Calculated properties

| Compound | System | Theory | Remark | Reaction energy from total electronic energies [eV] | Thermodynamic driving force as ΔG of reaction at 200 °C, each gas at 1 bar [eV] | Thermodynamic driving force as ΔG of reaction at 300 °C, each gas at 1 bar [eV] | Thermodynamic driving force as ΔG of reaction at 400 °C, each gas at 1 bar [eV] |
|---|---|---|---|---|---|---|---|
| reaction Ru(cod)(CO)3(g) + 4 N2H4(g) → Ru(s) + 8 HCN(g) + 3 CO(g) + 10 H2(g) | cod: 1,5-cyclooctadiene | r2SCAN+rVV10//rev-vdW-DF2 | this method missed its lab check, putting depositions too far uphill | 14.04 | 0.22 | -2.05 | -4.35 |